We ran HSE03 on InMo₃Se₃ (P6₃/m) (lattice fixed to that of Mo₃InTe₃) and found that its calculated band gap is 0.00 eV. In experiments on unstrained InMo3Se3 (P63/m), the band gap is 0 eV (a metal, no gap).

When Zr₂NSe (R-3m) is calculated with DFT (PBEsol), the calculated band gap is 0.00 eV.

When AuBiSbCl (R3m) (at 1 GPa) is calculated with hybrid DFT (HSE06), the calculated band gap is 1.20 eV.

When a free-standing 2D crystal of Ta₂PdS₄Se₂ is calculated with DFT-LDA, the calculated band gap is 0.00 eV.